First-principles data

formula	symmetry	functional	shear modulus [GPa]	Young's modulus [GPa]	experimental value
HgCdSeS	R3m	r2SCAN+rVV10	14	39	-
ordered GeTe0.25Se0.75	P63mc	r2SCAN+rVV10	21	52	-
Mn2Cu2In3	Pnma	r2SCAN meta-GGA	35	90	-
Cs10Si4Te3	R3m	r2SCAN+rVV10	5	13	-
Li10Mg9Ta4O24	P1	r2SCAN meta-GGA	92	222	-
CdAu2O4	I41/a	r2SCAN meta-GGA	50	132	-
CuNi3Te8	P-3m1	r2SCAN+rVV10	28	72	-
AgZn2AlTe4	Pmn21	r2SCAN meta-GGA	21	55	-
Lu2Hf2N3	R-3m	r2SCAN meta-GGA	142	342	-
MnAl2B	Pmmm	r2SCAN meta-GGA	63	155	-
ScAl7O12	R-3	r2SCAN meta-GGA	143	359	-
HgTiO3	P21/c	r2SCAN meta-GGA	33	86	-
HfGe4O10	C2/m	DFT (PBEsol)	95	238	-
TiFe40Zn7	P-42m	r2SCAN meta-GGA	60	161	-
Ba3SnSe3S	R3m	r2SCAN+rVV10	15	40	-
Ac2SiSe	I41/amd	r2SCAN meta-GGA	35	87	-
Na3Ti8N12	P-3m1	r2SCAN meta-GGA	87	218	-
NaV2O5	C2/m	r2SCAN meta-GGA	33	83	-
Na12Ce7O19(O2)	P1	r2SCAN meta-GGA	28	73	-
K2Zr6C3O6	P-31m	r2SCAN meta-GGA	69	173	-
ordered ThCd0.5Zn0.5AsN	R-3m	r2SCAN+rVV10	52	133	-
α-cristobalite GeO2	P41212	r2SCAN meta-GGA	26	54	GeO2 (amorphous, vitreous): Young's modulus 43.3 GPa (298 K); GeO2 (rutile structure, P42/mnm): shear modulus 150.8 GPa (298 K, isotropic average)
ordered In1.5Ga0.5O3	R-3	r2SCAN meta-GGA	71	189	-
Li2SO4	Fd-3m	r2SCAN meta-GGA	45	114	-